{"compound": "OH-terminated m-ZrO2(-111) (4.5 bridging OH nm⁻²)", "system": "C atom (bonded to O and Co; one of 2 alike) of intact adsorbed CoCp(CO)2, adsorption density 0.75 nm⁻²", "method": "PBEsol ΔSCF on r²SCAN+rVV10 geometries", "remark": "its lab check passed, but had no case like this; less sure, as electrons probably drifted into a level that the hole pulls down", "C 1s BE (vs. E_vac of the adsorbate-free surface, one-point calibration to experiment) [eV]": 292.41}
{"compound": "wurtzite AlN", "space_group": "P63mc", "system": "Ga on Al's site next to Ti on Al's site, charge 0, spin 1/2, about C1 symmetry, nucleus: Al with 4 N at 1.88 to 1.90 Å, 3.0 Å from the atom with the most spin", "method": "hybrid DFT (HSE06)", "remark": "the isotropic part lacks core polarization", "²⁷Al Fermi contact coupling A_iso [MHz]": 9.48, "²⁷Al dipolar hyperfine coupling b (A_∥ = a_iso + 2b) [MHz]": 0.65}
{"compound": "one F atom on free-standing monolayer h-BN with a 21.8° tilt boundary of pentagons and heptagons, with N-N bonds", "system": "the relaxed defect's two sides differ, and one is called the upper", "method": "rev-vdW-DF2 on r²SCAN+rVV10 geometries", "remark": "r2SCAN+rVV10 missed the one such barrier measured; bonds of the sheet break open; the atom probably desorbs more easily than it passes; partly strain, at r2SCAN+rVV10's lattice constant", "penetration barrier from the landing site, approaching from above [eV]": 4.08, "E_b (from below, from the landing site) [eV]": 4.31}
{"compound": "Rh(CH2CHCHCH2)(ads) → Rh(CH2CHCHCH)(ads) + H(ads) on the Rh(100) surface", "method": "harmonic transition-state theory on RPBE//rev-vdW-DF2", "log10 of the forward rate coefficient in s⁻¹ at 200 °C": 8.0, "log10 of the forward rate coefficient in s⁻¹ at 300 °C": 8.8, "log10 of the forward rate coefficient in s⁻¹ at 400 °C": 9.5, "log10 of the reverse rate constant in s⁻¹ at 300 °C, per site at unit coverages": 8.4}
{"compound": "amorphous mixed oxide of indium, gallium and zinc in the atomic proportions 1:4:1", "system": "In atom (neighbours O at 2.07, 2.09, 2.12, 2.27 and 2.28 Å; nearest metal Ga at 2.97 Å; 3.85 Å from the defect) at an O vacancy holding one H (charge 0; as H on metal; the missing O was bonded to 1 In and 2 Ga; nearest metals Ga at 1.7 Å, In at 2.2 Å, Ga at 2.9 Å, Ga at 3.2 Å and Ga at 3.6 Å)", "method": "LAK on r²SCAN geometries", "remark": "a learned potential made the glass; it may ionize in a larger cell; this form is never the stable one in HSE06", "local s spin magnetization inside the PAW sphere [electrons]": 0.003, "p-orbital spin population in the atom's PAW sphere [electrons]": 0.000, "d spin density integrated over the atom's PAW sphere [electrons]": 0.000}
{"compound": "clean Pd(111)", "system": "surface Pd atom (bonded to 9 Pd, and to C of the adsorbate; 0.1 Å above the adsorbate-free surface's top heavy atom; one of 5 alike) beside reacted W(CO)6 (split into C5O5W (on Pd) and CO (on Pd)), adsorption density 0.95 nm⁻²", "method": "r²SCAN+rVV10", "remark": "other products may be lower", "d_min(Pd–Pd) [Å]": 2.72, "upper end of the Pd–Pd bond-length range [Å]": 2.84, "interatomic distance of the Pd-C bond (substrate to adsorbate) [Å]": 2.05}
{"compound": "the gas-phase silylation Ir(EtCp)(CO)2 + SiH4 → Ir(SiH3)(CO)2 + EtCpH", "system": "EtCpH: 1-ethylcyclopentadiene", "method": "PW6B95-D3(BJ)//ωB97X-D3(BJ)", "remark": "not checked against measurements", "298 K enthalpy of the transition structure for elementary step 1 of 2 on the singlet PES relative to infinitely separated reactants [kJ mol⁻¹]": 118.2}
{"compound": "melt-quenched amorphous InGaZnO4 (quench rate 270 K/ps)", "system": "O atom (neighbours Ga at 1.92 Å (which has 4 O), Zn at 1.96 Å (4 O), Zn at 2.07 Å (4 O), Zn at 2.08 Å (4 O); 2.9 Å from the defect) at an O vacancy (charge +2; the missing O was bonded to 2 In and 2 Zn; nearest metals In at 2.4 Å, Zn at 2.4 Å, In at 2.4 Å, Zn at 2.5 Å and Zn at 3.2 Å), broadening = 1 eV, energy calibrated to expt. ZnO peak", "method": "LAK with a full core hole on r²SCAN geometries", "remark": "such values missed their lab check; a learned potential made the glass", "onset energy of the oxygen K-edge NEXAFS spectrum at the 0.25 Mb level [eV]": 532.44, "centre of gravity of the oxygen K-edge X-ray absorption spectrum over 528–548 eV [eV]": 538.16, "X-ray energy at which the O K-edge absorption has its only peak [eV]": 534.8}
{"compound": "tetragonal germania", "system": "As substitutional on Ge neighboring an As substitutional on Ge (AsGe–AsGe), charge +1, spin 1/2, about C2v symmetry, nucleus: As with 6 O at 1.88 to 2.01 Å, part of the defect and with the most spin", "method": "DD-PBE0 on HSE06 geometries", "remark": "this charge is never the stable one; the isotropic part lacks core polarization", "⁷⁵As isotropic hyperfine coupling constant a_iso [MHz]": 7864, "axial component T of the As-75 hyperfine tensor (A∥ = a_iso + 2T) [MHz]": 4.35}
{"compound": "β-Si3N4(0001) surface with 6.0 NH2 and 6.0 NH groups per nm²", "system": "O atom (in C3NiO3; bonded to C; one of 3 alike) of the adsorbed product of the step Ni(CO)4 → Ni(CO)3* + CO, adsorption density 0.67 nm⁻²", "method": "HSE06 ΔSCF on r²SCAN+rVV10 geometries", "remark": "its lab check passed, but had no case like this; the product may have lower forms; less sure, as electrons probably drifted into a level that the hole pulls down", "O 1s BE (vs. E_vac of the adsorbate-free surface, one-point calibration to experiment) [eV]": 537.61}
{"compound": "elementary step PH3* → PH2* + H* on Si-terminated MoSi2(10-11) (hexagonal phase)", "method": "rev-vdW-DF2", "remark": "not checked against measurements; the surface itself rearranges", "reaction energy with each species adsorbed separately [eV]": -0.91}
{"compound": "TiN (titanium mononitride)", "space_group": "Fm-3m", "system": "Sn substitutional on Ti (SnTi)", "method": "PBEsol on r²SCAN geometries", "remark": "not checked against measurements", "Sn impurity formation energy, referenced to bulk Sn and bulk Ti [eV]": 6.91}